Simulation summary

When cubic AgNiIn2 (F-43m) is calculated with PBEsol, the formation energy per atom is 0.25 eV atom⁻¹.
When orthorhombic ordered Ga0.5Al0.5 (Aem2) is calculated with MACE-MPA-0 (machine-learned potential), the formation energy per atom is 0.07 eV atom⁻¹.
We ran LDA on SnHg2Se2Te (P3m1) and found that its formation energy per atom is -0.20 eV atom⁻¹.
When CrTi3HfN5 (I4mm) is calculated with PET-OMat-S (machine-learned potential), the formation energy per atom is -1.51 eV atom⁻¹.
When orthorhombic ZrSi3O8 (Fmm2) is calculated with SevenNet-l3i5 (machine-learned potential), the formation energy per atom is -2.86 eV atom⁻¹.
When tetragonal Al5ZnCu3Mn3 (P4mm) is calculated with MACE-MPA-0 (machine-learned potential), the formation energy per atom is -0.22 eV atom⁻¹.
We ran MACE-MPA-0 (machine-learned potential) on monoclinic ZrHf2SiO8 (Cm) and found that its formation energy per atom is -3.30 eV atom⁻¹.
We ran PBE+D3(BJ) on monoclinic ordered InP0.25As0.5Sb0.25 (Cm) and found that its formation energy per atom is -0.13 eV atom⁻¹.
When monoclinic AlInO3 (C2/m) is calculated with PBEsol, the formation energy per atom is -2.19 eV atom⁻¹.
When tetragonal HfTi2Sr3O9 (P4/mmm) is calculated with SevenNet-l3i5 (machine-learned potential), the formation energy per atom is -3.20 eV atom⁻¹.
When tetragonal Sn3MgO4 (I4mm) is calculated with r2SCAN (remark: doubtful: it includes the strain energy of another functional's geometry), the formation energy per atom is -1.70 eV atom⁻¹.
When InGa3O6 (Cm) is calculated with rSCAN (remark: doubtful: it includes the strain energy of another functional's geometry), the formation energy per atom is -2.05 eV atom⁻¹.
When orthorhombic VGeSi (Fdd2) is calculated with r2SCAN, the formation energy per atom is -0.23 eV atom⁻¹.
When cubic TiFe2O4 (Fd-3m) is calculated with WC (remark: doubtful: it includes the strain energy of another functional's geometry), the formation energy per atom is -2.01 eV atom⁻¹. In the lab, it shows a formation enthalpy of -1493.8 kJ/mol (ulvöspinel, 298.15 K).
When In4Ga2P3As3 (Cm) is calculated with PET-OMat-S+D3(BJ) (machine-learned potential), the formation energy per atom is -0.21 eV atom⁻¹.
We ran PET-OMat-S (machine-learned potential) on VMoC (I-4m2) and found that its formation energy per atom is -0.24 eV atom⁻¹.
When Al4N3Sb (P3m1) is calculated with vdW-DF-cx (remark: doubtful: it includes the strain energy of another functional's geometry), the formation energy per atom is -0.80 eV atom⁻¹.
When orthorhombic InAlAsBi (Pmm2) is calculated with PBE+D3(BJ), the formation energy per atom is -0.05 eV atom⁻¹.
We ran r2SCAN on tetragonal ordered Sr0.5Ca0.5RuO3 (I-42m) and found that its formation energy per atom is -2.07 eV atom⁻¹.
We ran PBEsol on Pt2Ge (Pnma) (remark: doubtful: it includes the strain energy of another functional's geometry) and found that its formation energy per atom is -0.35 eV atom⁻¹.
We ran MACE-MPA-0 (machine-learned potential) on InGaMgO4 (R3m) and found that its formation energy per atom is -2.15 eV atom⁻¹.
When orthorhombic TaScO4 (Pnc2) is calculated with PBEsol, the formation energy per atom is -3.25 eV atom⁻¹.
We ran PBE on NbZr2CGe2 (I-4m2) (remark: doubtful: it includes the strain energy of another functional's geometry) and found that its formation energy per atom is 0.19 eV atom⁻¹.
We ran PBE+D3(BJ) on tetragonal Sn2In2Ag (I4mm) and found that its formation energy per atom is 0.02 eV atom⁻¹.
We ran PBEsol on monoclinic ordered Hf0.5Ti0.5MoSi4 (Pm) and found that its formation energy per atom is -0.43 eV atom⁻¹.
When tetragonal CoSrCO2 (P4/mmm) is calculated with PBEsol, the formation energy per atom is -0.70 eV atom⁻¹.
We ran PET-OMAD-S (machine-learned potential) on Hf2Cd (I4/mmm) and found that its formation energy per atom is -0.11 eV atom⁻¹.
We ran PBEsol on trigonal Zn5HgS6 (P3m1) and found that its formation energy per atom is -0.71 eV atom⁻¹.
When trigonal AlCuO2 (P3m1) is calculated with PBE+D3(BJ) (remark: doubtful: it includes the strain energy of another functional's geometry), the formation energy per atom is -1.58 eV atom⁻¹.
We ran PET-MAD-S 1.6 (machine-learned potential) on Y3ScIn2N6 (Pmmm) and found that its formation energy per atom is -1.32 eV atom⁻¹.
We ran PBE+U on tetragonal CoPbF4 (I4/mcm) and found that its formation energy per atom is -2.47 eV atom⁻¹.
We ran SCAN on CuPt-ordered InGaAs2 (R3m) (remark: doubtful: it includes the strain energy of another functional's geometry) and found that its formation energy per atom is -0.31 eV atom⁻¹.